cubic Al4AsSb3 [P-43m], Cl_Sb, chemically ordered alloy / DD-RSH-CAM / minimum Cl–Al interatomic distance in charge state 0: 2.35 Å / Cl dopant offset from the lattice site at q = 0: 1.07 Å